Calculated properties

ZnGa₄As₄S (space group R3m)
functional: r2SCAN
remark: signs depend on the cell's orientation
d15 coefficient: -2.1 pC/N
d22 coefficient: -1.4 pC/N
d31 coefficient: -1.0 pC/N
d33 coefficient: 1.6 pC/N

LaPd (space group Cmcm)
functional: r2SCAN
mean La on-site force constant: 67 N/m
mean Pd on-site force constant: 44 N/m

Mg₆ZrS₈ (space group Fm3̄m), electron transport
functional: HSE06 + SOC
Seebeck coefficient at 600 K and a carrier concentration of 1e+18 cm⁻³: -730 μV K⁻¹
Seebeck coefficient at 600 K and a carrier concentration of 1e+19 cm⁻³: -531 μV K⁻¹
Seebeck coefficient at 600 K and a carrier concentration of 1e+20 cm⁻³: -333 μV K⁻¹
Seebeck coefficient at 600 K and a carrier concentration of 1e+21 cm⁻³: -141 μV K⁻¹

Ba₃In₂P₄ (space group C2/c)
functional: r2SCAN+rVV10 and r2SCAN
average ħω_LO: 27 meV

BaAu₂SnSe₃S (space group P1), temperature: 300 K
functional: r2SCAN+rVV10
frequency below which phonons contribute 50% of κ_L in 100 nm grains: 27 cm-1
frequency below which phonons contribute 90% of κ_L in 100 nm grains: 71 cm-1

InAlSb2 (space group I-42d)
functional: r2SCAN
ordinary refractive index: 3.476
refractive index for polarisation parallel to the c-axis: 3.443

Sr₂Cu₂TeO₆Br₂ (space group P2₁/c), temperature: 600 K
functional: r2SCAN
κ-weighted median phonon group velocity for transport along the least conductive direction: 1.4 km s⁻¹
median lifetime of heat-carrying phonons along the direction of lowest thermal conductivity: 5.9 ps

LaPdIn₄ (space group Cmcm)
functional: r2SCAN
λ_ep: 0.36
share of the total EPC constant due to the three lowest-frequency phonon branches: 17 %
SC transition temperature (Tc): 0.00 K
T_c (anisotropic): 0.00 K
renormalized Sommerfeld coefficient γ_0(1 + λ_ep): 6.4 mJ/(K² mol of formula units)
N_↑(E_F) + N_↓(E_F): 0.33 per eV per atom

Ni2PdTiO6 (space group R3), at 300 K
functional: r2SCAN+U
third- to second-order force ratio F_3/F_2 in percent at classical thermal displacements: 15
percentage share of four-phonon interactions in the scattering of heat-conducting phonons: 4
percentage of lattice thermal conductivity from wave-like tunnelling: 2

Ca₅Sb₂Te₂ (space group Cmce)
functional: r2SCAN+rVV10
specific heat c_v at 298 K: 0.309 J/g·K

RhV₃O₉ (space group C2/c), electron transport
functional: HSE06 + SOC
maximum S²σ/τ at 300 K for abs(S) ≥ 100 μV/K: 6.2 ×10¹⁰ W/(m K² s)

Ba7Pd(BO3)6 (space group R-3)
functional: r2SCAN + SOC
remark: The holes are so heavy that they may hop rather than move in bands, which the calculation assumes
intrinsic carrier density at 900 K: 1.6e+16 cm⁻³